Simulation summary

Mg₂Sc₂Ta (I4/mmm) by r²SCAN => D(E) averaged from about 0.2 eV below to about 0.2 eV above EF 0.896 states/eV per atom
CoTi₂ (I4/mcm) by PBEsol => D(E) averaged from about 0.2 eV below to about 0.2 eV above EF 1.358 states/eV per atom
BaFeGeO₆ (P312) by r²SCAN (remark: doubtful) => D(E) averaged from about 0.2 eV below to about 0.2 eV above EF 0.535 states/eV per atom
CrTi₅ (Cmmm) by LAK => D(E) averaged from about 0.2 eV below to about 0.2 eV above EF 1.040 states/eV per atom
Hf4Nb4Mo (I4/mmm) by PBEsol => D(E) averaged from about 0.2 eV below to about 0.2 eV above EF 1.452 states/eV per atom
Au₄Ba₂GaGe₃ (P4̄m2) by PBEsol => D(E) averaged from about 0.2 eV below to about 0.2 eV above EF 0.479 states/eV per atom
AlAu₃Ge₄Sr₂ (P4̄m2) by LDA => D(E) averaged from about 0.2 eV below to about 0.2 eV above EF 0.313 states/eV per atom
PtSrZn₄ (P6̄m2) by PBEsol+SOC => D(E) averaged from about 0.2 eV below to about 0.2 eV above EF 0.518 states/eV per atom
GaPt₄Sc₅ (P4/mmm) by PBEsol (remark: doubtful) => D(E) averaged from about 0.2 eV below to about 0.2 eV above EF 0.590 states/eV per atom
KNdO2 (R-3m) by PBEsol+SOC => D(E) averaged from about 0.2 eV below to about 0.2 eV above EF 1.151 states/eV per atom, max. atomic spin moment ms 2.802 Bohr magnetons, largest magnitude of the atomic orbital moment μL 1.627 Bohr magnetons
Co₂FeNiPt₄ (P2/m), +0.5% (100) biaxial strain by PBEsol => D(E) averaged from about 0.2 eV below to about 0.2 eV above EF 1.153 states/eV per atom, near-EF spin polarization -57.41 %, max. atomic spin moment ms 2.879 Bohr magnetons, strain energy Es 0.815 meV per atom, mean biaxial stress (tension positive) 2.014 GPa
AgNi₂Pt₂Ru₃ (I4mm), lattice fixed to that of Pt₂Ni₂CuRu₃ by r²SCAN => D(E) averaged from about 0.2 eV below to about 0.2 eV above EF 1.371 states/eV per atom
Hf5Se4 (I4/m) by PBEsol => D(E) averaged from about 0.2 eV below to about 0.2 eV above EF 0.456 states/eV per atom, isotropic shear modulus μ (Hill approximation) 52.40 GPa, VRH-averaged elastic modulus E 133.1 GPa, C11 140.9 GPa, C12 61.25 GPa, C13 75.67 GPa
CuGd₂O₄ (I4/mmm) by PBEsol => D(E) averaged from about 0.2 eV below to about 0.2 eV above EF 0.111 states/eV per atom, near-EF spin polarization 11.44 %, max. atomic spin moment ms 6.772 Bohr magnetons
AgPd₂Zn (Fm3̄m), lattice fixed to that of MgPd₂Zn by LDA => D(E) averaged from about 0.2 eV below to about 0.2 eV above EF 0.189 states/eV per atom, average electron speed at the Fermi level 9.426 10⁵ m/s
CoTi₈ (I4/mmm), P = 12 GPa by PBEsol => D(E) averaged from about 0.2 eV below to about 0.2 eV above EF 1.484 states/eV per atom
AlNi₆Ti (Pmm2), lattice fixed to that of TiCu₆Al by HSE06 => D(E) averaged from about 0.2 eV below to about 0.2 eV above EF 0.339 states/eV per atom
Ru3CuGa4 (R-3m) by WC => D(E) averaged from about 0.2 eV below to about 0.2 eV above EF 0.275 states/eV per atom
Al₆Cu (I4/mmm), under biaxial strain of -2.25% in the (001) plane, other dimensions fixed by WC => D(E) averaged from about 0.2 eV below to about 0.2 eV above EF 0.352 states/eV per atom
Hf₄Se₃Te₅, sheet, biaxially strained in plane by +0.75% by PBEsol => D(E) averaged from about 0.2 eV below to about 0.2 eV above EF 0.253 states/eV per atom, strain energy Es 0.588 meV per atom, average in-plane stress σ2D (+ tensile, − compressive) 0.430 N/m
CoSn2 (I4/mcm) by PBEsol => D(E) averaged from about 0.2 eV below to about 0.2 eV above EF 0.489 states/eV per atom
ScCo2 (Fd-3m) by PBEsol => D(E) averaged from about 0.2 eV below to about 0.2 eV above EF 1.274 states/eV per atom, near-EF spin polarization -27.66 %, max. atomic spin moment ms 0.862 Bohr magnetons
GaNiPtRu (F4̄3m) by LDA => D(E) averaged from about 0.2 eV below to about 0.2 eV above EF 1.459 states/eV per atom, average electron speed at the Fermi level 1.641 10⁵ m/s
BrH (Fm3̄m) by MS2 => D(E) averaged from about 0.2 eV below to about 0.2 eV above EF 0.415 states/eV per atom, average electron speed at the Fermi level 3.770 10⁵ m/s
Cu₂Pd₄SiY (R3̄m) by r²SCAN+D3(BJ)-ATM+SOC => D(E) averaged from about 0.2 eV below to about 0.2 eV above EF 0.439 states/eV per atom
TiSiGe (Fdd2), +3% uniaxial strain along [100], other dimensions held by LAK => D(E) averaged from about 0.2 eV below to about 0.2 eV above EF 0.328 states/eV per atom
AuCu₄Rh (Pmmm) by optPBE-vdW => D(E) averaged from about 0.2 eV below to about 0.2 eV above EF 0.707 states/eV per atom
Mo₃V₄ (I4/mmm) by WC => D(E) averaged from about 0.2 eV below to about 0.2 eV above EF 0.976 states/eV per atom
NiSbSn (R-3m), -1.5% biaxial strain in the (0001) plane by PBEsol => D(E) averaged from about 0.2 eV below to about 0.2 eV above EF 0.545 states/eV per atom, strain energy Es 0.876 meV per atom, mean biaxial stress (tension positive) -0.412 GPa
Co₂Cu₃ (R3̄m) by r²SCAN+rVV10 => D(E) averaged from about 0.2 eV below to about 0.2 eV above EF 0.453 states/eV per atom, near-EF spin polarization -39.57 %, max. atomic spin moment ms 1.884 Bohr magnetons
Cu₄Hg₅Mn (P4/mmm) by PBEsol => D(E) averaged from about 0.2 eV below to about 0.2 eV above EF 0.374 states/eV per atom, max. atomic spin moment ms 3.665 Bohr magnetons, orbital part of the moment on the most strongly magnetic element -0.016 Bohr magnetons
Hg2Zn2STe3 (Pmmm), on the lattice of Hg2Sn2STe3 by r²SCAN => D(E) averaged from about 0.2 eV below to about 0.2 eV above EF 0.371 states/eV per atom